Computed values

We ran r2SCAN shifted to the HSE06 gap on NaC2O3N2H3 [P21/m] and found that its constringence is 7.5.
We ran r2SCAN+rVV10 shifted to the HSE06 gap on CNS2F5 [P-1] and found that its constringence is 25.
When C21H15ClO [Cc] is calculated with r2SCAN+rVV10 shifted to the HSE06 gap, the constringence is 5.3.
When C20H22CdN8O6 [P-1] is calculated with r2SCAN+rVV10 shifted to the HSE06 gap, the constringence is 5.1.
When C4H10N8O6Sr [P-1] is calculated with r2SCAN+rVV10 shifted to the HSE06 gap, the constringence is 10.
When LiCl2 [P-1] is calculated with r2SCAN+rVV10 shifted to the HSE06 gap, the constringence is 23.
We ran r2SCAN+rVV10 shifted to the HSE06 gap on C13H10F3N3O2 [P-1] and found that its constringence is 9.3.
When C14H16N2O8Zn [P-1] is calculated with r2SCAN+rVV10 shifted to the HSE06 gap, the constringence is 8.0.
We ran r2SCAN+rVV10 shifted to the HSE06 gap on C4H8N10O2 [P-1] and found that its constringence is 11.
When CsBrCl [I4/mmm] is calculated with r2SCAN+rVV10 shifted to the HSE06 gap, the constringence is 6.9.
We ran r2SCAN+rVV10 shifted to the HSE06 gap on C36H44 [P-1] and found that its constringence is 7.0.
We ran r2SCAN shifted to the HSE06 gap on NiCsH3 [P63/mmc] and found that its constringence is 5.3.
We ran r2SCAN+rVV10 shifted to the HSE06 gap on C16H15N3O2S [P-1] and found that its constringence is 5.5.
We ran r2SCAN+rVV10 shifted to the HSE06 gap on FrBrCl2 [R-3m] and found that its constringence is 19.
We ran r2SCAN shifted to the HSE06 gap on Na6BiF12 [P-1] and found that its constringence is 5.2.
We ran r2SCAN shifted to the HSE06 gap on CsF3 [R-3m] and found that its constringence is 14.
When C11H11F5O3S [P-1] is calculated with r2SCAN+rVV10 shifted to the HSE06 gap, the constringence is 9.2.
When C16H12F3NO4 [P-1] is calculated with r2SCAN+rVV10 shifted to the HSE06 gap, the constringence is 5.5.
When C8H9N3O [P-1] is calculated with r2SCAN+rVV10 shifted to the HSE06 gap, the constringence is 8.0.
We ran r2SCAN+rVV10 shifted to the HSE06 gap on C15H9ClO2 [P-1] and found that its constringence is 7.9.
When NH4PH2Se2 [Cmme] is calculated with r2SCAN+rVV10 shifted to the HSE06 gap, the constringence is 10.
When FrICl2 [R-3m] is calculated with r2SCAN+rVV10 shifted to the HSE06 gap, the constringence is 21.
When C22H24N2NiO8 [P-1] is calculated with r2SCAN+rVV10 shifted to the HSE06 gap, the constringence is 11.
When C30H38O6 [P-1] is calculated with r2SCAN+rVV10 shifted to the HSE06 gap, the constringence is 4.8.